1. orthorhombic YIrSi$_{2}$ (Immm, #71): r²SCAN 4d-projected local density of states at the Fermi level per eV per yttrium atom 0.43, 5d-projected local density of states at the Fermi level per eV per iridium atom 0.30, 3p-projected local density of states at the Fermi level per eV per silicon atom 0.21
2. InP2S6 (R3): r2SCAN+rVV10 5s-projected local density of states at the Fermi level per eV per indium atom 0.004, 5p-projected local density of states at the Fermi level per eV per indium atom 0.020, 3p-projected local density of states at the Fermi level per eV per phosphorus atom 0.055, 3p-projected local density of states at the Fermi level per eV per sulfur atom 0.80
3. rhombohedral BiCr$_{4}$Se$_{8}$ (R$\bar{3}$m, #166): r²SCAN 6s-projected local density of states at the Fermi level per eV per bismuth atom 0.015, 6p-projected local density of states at the Fermi level per eV per bismuth atom 0.074, 3d-projected local density of states at the Fermi level per eV per chromium atom 0.30, 4p-projected local density of states at the Fermi level per eV per selenium atom 0.43
4. orthorhombic Sr$_{2}$Ir$_{3}$Sn$_{5}$ (Ibam, #72): r²SCAN 4d-projected local density of states at the Fermi level per eV per strontium atom 0.35, 5d-projected local density of states at the Fermi level per eV per iridium atom 0.49, 5s-projected local density of states at the Fermi level per eV per tin atom 0.039, 5p-projected local density of states at the Fermi level per eV per tin atom 0.33
5. tetragonal AgAu$_{7}$Ga$_{2}$Sb$_{2}$ (I4/mmm, #139): r²SCAN 4d-projected local density of states at the Fermi level per eV per silver atom 0.041, 5d-projected local density of states at the Fermi level per eV per gold atom 0.11, 4s-projected local density of states at the Fermi level per eV per gallium atom 0.061, 4p-projected local density of states at the Fermi level per eV per gallium atom 0.55, 5s-projected local density of states at the Fermi level per eV per antimony atom 0.045, 5p-projected local density of states at the Fermi level per eV per antimony atom 0.68
6. orthorhombic Ti$_{8}$VSn$_{2}$ (Immm, #71): r²SCAN 3d-projected local density of states at the Fermi level per eV per titanium atom 0.82, 3d-projected local density of states at the Fermi level per eV per vanadium atom 0.36, 5s-projected local density of states at the Fermi level per eV per tin atom 0.007, 5p-projected local density of states at the Fermi level per eV per tin atom 0.11
7. LaCo2Ga5 (Immm): r²SCAN 5d-projected local density of states at the Fermi level per eV per lanthanum atom 0.41, 4f-projected local density of states at the Fermi level per eV per lanthanum atom 0.11, 3d-projected local density of states at the Fermi level per eV per cobalt atom 0.97, 4s-projected local density of states at the Fermi level per eV per gallium atom 0.026, 4p-projected local density of states at the Fermi level per eV per gallium atom 0.24
8. orthorhombic RhCu$_{5}$ (Cmmm, #65): r²SCAN 4d-projected local density of states at the Fermi level per eV per rhodium atom 0.90, 3d-projected local density of states at the Fermi level per eV per copper atom 0.16
9. Ti3Nb2Co2 (C2/m): r²SCAN 3d-projected local density of states at the Fermi level per eV per titanium atom 0.60, 4d-projected local density of states at the Fermi level per eV per niobium atom 0.56, 3d-projected local density of states at the Fermi level per eV per cobalt atom 0.33
10. orthorhombic CaZn$_{2}$ (Imma, #74): r²SCAN 3d-projected local density of states at the Fermi level per eV per calcium atom 0.59, 3d-projected local density of states at the Fermi level per eV per zinc atom 0.005
11. rhombohedral Mg$_{4}$CuAg$_{2}$ (R$\bar{3}$m, #166): r²SCAN 3d-projected local density of states at the Fermi level per eV per copper atom 0.053, 4d-projected local density of states at the Fermi level per eV per silver atom 0.020
12. Sr2AuSi3 (Fmmm): r²SCAN 4d-projected local density of states at the Fermi level per eV per strontium atom 0.14, 5d-projected local density of states at the Fermi level per eV per gold atom 0.020, 3p-projected local density of states at the Fermi level per eV per silicon atom 0.10
13. monoclinic NbMo$_{5}$ (C2/m, #12): r²SCAN 4d-projected local density of states at the Fermi level per eV per niobium atom 0.39, 4d-projected local density of states at the Fermi level per eV per molybdenum atom 0.43
14. monoclinic Sr$_{8}$In$_{2}$Sn (C2/m, #12): r²SCAN 4d-projected local density of states at the Fermi level per eV per strontium atom 0.35, 5s-projected local density of states at the Fermi level per eV per indium atom 0.015, 5p-projected local density of states at the Fermi level per eV per indium atom 0.16, 5s-projected local density of states at the Fermi level per eV per tin atom 0.018, 5p-projected local density of states at the Fermi level per eV per tin atom 0.14
15. monoclinic TiSnS$_{4}$ (C2/m, #12): r2SCAN+rVV10 3d-projected local density of states at the Fermi level per eV per titanium atom 0.042, 5s-projected local density of states at the Fermi level per eV per tin atom 0.025, 5p-projected local density of states at the Fermi level per eV per tin atom 0.001, 3p-projected local density of states at the Fermi level per eV per sulfur atom 0.047
16. tetragonal Sc$_{12}$AgIn$_{3}$ (P4/mmm, #123): r²SCAN 3d-projected local density of states at the Fermi level per eV per scandium atom 0.90, 4d-projected local density of states at the Fermi level per eV per silver atom 0.079, 5s-projected local density of states at the Fermi level per eV per indium atom 0.006, 5p-projected local density of states at the Fermi level per eV per indium atom 0.17